Simulation summary

- Si: the Si(001) surface with 1 B, 1 Ge and 1 Si added, structure 7767e0: PBEsol energy relative to the starting structure 0.12 eV
- SiC: 4H-SiC with 3 C and 1 H added, and 1 Si removed, in charge state +1, structure e616f9: PBEsol energy relative to the starting structure -0.78 eV